{"compound": "tetragonal In3La5", "space_group": "I4/mcm, no. 140", "system": "(100) surface, film thickness 12.7 Å", "method": "DFT-r2SCAN", "surface energy [J/m^2]": 0.95}
{"compound": "monoclinic NiCo4", "space_group": "C2/m, no. 12", "system": "(001) surface, film thickness 10.5 Å", "method": "PBEsol+SOC", "surface energy [J/m^2]": 3.10}
{"compound": "tetragonal AlZn4Au5", "space_group": "P4/mmm, no. 123", "system": "(110) surface, film thickness 4.5 Å", "method": "PET-MAD-S 1.6 (machine-learned potential)", "surface energy [J/m^2]": 0.81}
{"compound": "orthorhombic CuPtLa2Mg4", "space_group": "Amm2, no. 38", "system": "(010) surface, film thickness 4.3 Å", "method": "PET-OMAD-S (machine-learned potential)", "surface energy [J/m^2]": 0.80}
{"compound": "BaAs3", "space_group": "P21/c", "system": "(010) surface, 7.8 Å film", "method": "DFT-r2SCAN", "surface energy [J/m^2]": 0.45}
{"compound": "tetragonal Zn2Rh2Mg", "space_group": "P4/mbm, no. 127", "system": "(100) surface, film thickness 3.4 Å", "method": "PET-OMat-S (machine-learned potential)", "surface energy [J/m^2]": 1.22}
{"compound": "orthorhombic ordered SrPtGa0.5Al0.5", "space_group": "Ibam, no. 72", "system": "(110) surface, film thickness 11.4 Å", "method": "DFT-r2SCAN", "surface energy [J/m^2]": 0.88}
{"compound": "rhombohedral In4CdSb4S", "space_group": "R3m, no. 160", "system": "(11-20) surface, film thickness 6.8 Å", "method": "SG4", "remark": "doubtful: it includes the strain energy of another functional's geometry", "surface energy [J/m^2]": 0.38}
{"compound": "Be2Hf", "space_group": "P6/mmm", "system": "(11-20) surface, 11.3 Å film", "method": "DFT-PBEsol", "surface energy [J/m^2]": 2.77}
{"compound": "orthorhombic Zn2MoHf2", "space_group": "Cmmm, no. 65", "system": "(100) surface, film thickness 3.6 Å", "method": "r2SCAN+SOC", "remark": "doubtful: it includes the strain energy of another functional's geometry", "surface energy [J/m^2]": 1.93}
{"compound": "orthorhombic AlZnZr2", "space_group": "Amm2, no. 38", "system": "(010) surface, film thickness 5.0 Å", "method": "DFT (LDA)", "remark": "doubtful: it includes the strain energy of another functional's geometry", "surface energy [J/m^2]": 1.84}
{"compound": "CaIn2Ge2", "space_group": "P-3m1", "system": "(11-20) surface, 6.6 Å film", "method": "DFT-HSE06", "remark": "doubtful: it includes the strain energy of another functional's geometry", "surface energy [J/m^2]": 0.71}
{"compound": "orthorhombic Mo3Nb2Ti", "space_group": "Cmm2, no. 35", "system": "(010) surface, film thickness 9.0 Å", "method": "DFT (LDA)", "remark": "doubtful: it includes the strain energy of another functional's geometry", "surface energy [J/m^2]": 2.87}
{"compound": "tetragonal AuNbZr2", "space_group": "P4/mmm, no. 123", "system": "(110) surface, film thickness 9.7 Å", "method": "DFT-PBEsol", "surface energy [J/m^2]": 1.82}
{"compound": "hexagonal In3NiRh2Y3", "space_group": "P-62m, no. 189", "system": "(10-10) surface, film thickness 6.4 Å", "method": "DFT-r2SCAN", "surface energy [J/m^2]": 1.42}
{"compound": "tetragonal Sn2BeMgAs4", "space_group": "I-4, no. 82", "system": "(100) surface, film thickness 5.8 Å", "method": "DFT-HSE06", "surface energy [J/m^2]": 0.75}